Calculated properties

| Crystal | Symmetry | Theory | Calculated band gap [eV] |
|---|---|---|---|
| NiAuZn$_3$ | P2$_1$/m | DFT-r2SCAN | 0.00 |